Computed values

Q: What does r²SCAN+SOC give for a (110) slab of ordered W₀.₆₂₅Mo₀.₃₇₅ in P4/mmm, tetragonal (8.9 Å slab) (remark: doubtful: it includes the strain energy of another functional's geometry)?
A: The surface energy is 3.37 J/m².

Q: What does r2SCAN give for the (100) surface of TlSe-type InGaTe2 in I4/mcm (12.4 Å film)?
A: The surface energy is 0.17 J/m².